Computed values

Re₃S₃SeTe₂ in Cm, monoclinic was studied in r²SCAN+D3(BJ), where its mean distance from the Re site to its 6 nearest neighbours equals 2.529 Å.